{"compound": "SnIn2Zn2", "space_group": "P2/m", "method": "r²SCAN", "remark": "elastically unstable", "elastic stiffness constant C46 [GPa]": -2.1}